PET-OMat-S (machine-learned potential) predicts that Ge3Hf3N8 in Pm has a lowest optical phonon at the zone centre (negative if imaginary) of -99.51 cm⁻¹.
Buckingham (force field) predicts that alpha-PbO2-type titanium dioxide (-0.5% strain applied along the [001] axis) has a lowest optical phonon at the zone centre (negative if imaginary) of 220.6 cm⁻¹.
PBEsol gives wurtzite gallium antimonide (+0.5% biaxial strain parallel to (0001)) a lowest optical phonon at the zone centre (negative if imaginary) of 37.95 cm⁻¹.
PBE+D3(BJ) gives Bi2Pd in I4/mmm a lowest optical phonon at the zone centre (negative if imaginary) of 43.88 cm⁻¹.
r2SCAN gives Li2AuSn in F-43m (P = 5 GPa) (remark: doubtful) a lowest optical phonon at the zone centre (negative if imaginary) of 131.9 cm⁻¹.
rSCAN predicts that fluorite MgF2 in Fm-3m (-2% uniaxial strain along [110]) has a lowest optical phonon at the zone centre (negative if imaginary) of 235.4 cm⁻¹.
revPBE gives molybdenum phosphide in P-6m2 (+3.38% shear, axes [1-100] and [11-20]) a lowest optical phonon at the zone centre (negative if imaginary) of 386.1 cm⁻¹.
PET-MAD-S 1.6 (machine-learned potential) predicts that Ti4GeC3 in P-43m has a lowest optical phonon at the zone centre (negative if imaginary) of 117.2 cm⁻¹.